Computed values

At the r2SCAN+rVV10 level, Cs5S3 (I4/m) shows a mean Bader basin volume V_Bader of Cs of 36.4 Å3 and a mean Bader basin volume V_Bader of S of 38.1 Å3.
At the r²SCAN level, Y5Ga2Sb (I4/mcm) shows a mean Bader basin volume V_Bader of Y of 19.6 Å3, a mean Bader basin volume V_Bader of Ga of 33.9 Å3 and a mean Bader basin volume V_Bader of Sb of 43.8 Å3.
At the r²SCAN level, Mg2Ni3Ga (P63/mmc) shows a mean Bader basin volume V_Bader of Mg of 5.8 Å3, a mean Bader basin volume V_Bader of Ni of 17.7 Å3 and a mean Bader basin volume V_Bader of Ga of 16.3 Å3.
According to r²SCAN, SrY2Ni4Ga2 (C2/m) has a mean Bader basin volume V_Bader of Sr of 18.8 Å3, a mean Bader basin volume V_Bader of Y of 16.8 Å3, a mean Bader basin volume V_Bader of Ni of 18.6 Å3 and a mean Bader basin volume V_Bader of Ga of 20.0 Å3.
At the r²SCAN level, Pd6Cu2Zn (C2/m) shows a mean Bader basin volume V_Bader of Pd of 15.4 Å3, a mean Bader basin volume V_Bader of Cu of 11.3 Å3 and a mean Bader basin volume V_Bader of Zn of 11.0 Å3.
According to r²SCAN, Au2CuGa (Amm2) has a mean Bader basin volume V_Bader of Au of 19.2 Å3, a mean Bader basin volume V_Bader of Cu of 11.5 Å3 and a mean Bader basin volume V_Bader of Ga of 12.1 Å3.
At the r2SCAN+rVV10 level, Cs3RbK2I6 (C2/m) shows a mean Bader basin volume V_Bader of Cs of 41.9 Å3, a mean Bader basin volume V_Bader of Rb of 30.5 Å3, a mean Bader basin volume V_Bader of K of 23.9 Å3 and a mean Bader basin volume V_Bader of I of 64.0 Å3.
According to r²SCAN, FrGaGe (P-6m2) has a mean Bader basin volume V_Bader of Fr of 42.7 Å3, a mean Bader basin volume V_Bader of Ga of 24.9 Å3 and a mean Bader basin volume V_Bader of Ge of 32.8 Å3.